| Compound | Symmetry | Case | Functional | Remark | Result |
|---|---|---|---|---|---|
| wurtzite GaN | P63mc | B on Ga's site next to In on Ga's site, charge 0 | DFT (r2SCAN) | such values missed their lab check | nitrogen 1s initial-state core-level shift (CLS) in binding energy with respect to the pristine crystal, for the one atom with the lower value among 2 inequivalent types 3.6 Å from the center of the defect -0.14 eV; N 1s BE shift vs. defect-free bulk in the initial-state approximation (single atom 3.6 Å from the defect centre, higher-valued of 2 environments at this distance) 0.14 eV; initial-state N 1s BE shift vs. pristine bulk (one atom, 4.0 Å from defect center) 0.12 eV |
| β-silicon nitride | P6_3/m | missing N atom adjacent to a substitutional Ge impurity at the Si site, defect charge +3, at the N position coordinated by 3 silicon atoms at 1.73 Å | DFT (r2SCAN) | such values missed their lab check | ΔE_B(N 1s) relative to the perfect crystal (initial state, mean of 2 atoms 3.8 Å from the defect centre) 1.98 eV; initial-state N 1s BE shift vs. pristine bulk (one atom, 4.0 Å from defect center) 2.22 eV |